r²SCAN predicts that NaMg2Pd2Pt in #123 has a ΔHf of -0.57 eV/atom. HSE06 gives InAlTeO6 in R3 an average volume per atom of 11.8 A^3/atom.